compound  space group  system  method  remark  result
Ge1 Mg2 N4 Sn1  No. 7  -1% (001) biaxial strain  GGA-PBEsol  -  computed minimum direct band gap 1.786 eV
wurtzite BeTe  No. 186  -1.5% (0001) biaxial strain  PET-OMat-S (machine-learned potential)  -  E(ε) − E(0) 4.544 meV per atom; direction-averaged in-plane stress σ$_{ip}$ (positive for tension) -2.221 GPa
Au3 Bi2  No. 164  -  SevenNet-0 (machine-learned potential)  -  enthalpy of formation -0.04 eV/atom
C6 La1  No. 221  -  r²SCAN+rVV10  -  DOS near E$_F$ (about ±0.2 eV) 0.350 states/eV per atom
GaAlN2  R3m  -  r²SCAN  without LO-TO splitting  highest optical phonon frequency at Γ 726 cm⁻¹
C2 Si1 Ti1  No. 160  -  PET-OMAD-S (machine-learned potential)  -  c$_{11}$ 247.8 GPa; c$_{12}$ 112.6 GPa; c$_{13}$ 75.73 GPa; c$_{33}$ 328.1 GPa; c$_{44}$ -37.54 GPa
Al3 B3 N8 Sc2  No. 6  8 GPa  GGA-PBEsol  -  hole eff. mass (directional harmonic avg.) 1.308 m₀
Re3 S4 Te4 W1  No. 160  -  r²SCAN  -  volume 21.9 Å3/atom
As1 In2 P1  No. 122  +0.8% (100) biaxial strain  GGA-PBEsol  -  E(ε) − E(0) 0.832 meV per atom; direction-averaged in-plane stress σ$_{ip}$ (positive for tension) 0.614 GPa
Lu2 O8 P1 Ta1  No. 8  -  GGA-PBE  doubtful  hole eff. mass (directional harmonic avg.) 2.990 m₀
Mo1 S1 Te1  No. 160  4 GPa  PET-OMAD-S+D3(BJ) (machine-learned potential)  without LO-TO splitting  highest optical phonon frequency at Γ 430 cm⁻¹
Hf1 N1 Zr1  No. 65  +1% [010] uniaxial strain  GGA-PBEsol  without LO-TO splitting  highest optical phonon frequency at Γ 562 cm⁻¹